crystal & system & theory & remark & quadrupole coupling C_Q of ¹⁷O [MHz] & field-gradient asymmetry η \\
\hline
amorphous 1:3:2 indium-gallium-zinc oxide & O atom (bonded to 2 Ga and 1 Zn; to 2 Ga and 2 Zn without the defect; 3.93 Å from the defect) at interstitial H (charge -1; as H on metal; nearest metals Ga at 1.6 Å, Zn at 1.8 Å, Ga at 3.1 Å, In at 3.2 Å and Ga at 3.3 Å) & r²SCAN & such values missed their lab check; a learned potential made the glass; usually not the lowest form at this charge & 4.60 & 0.48 \\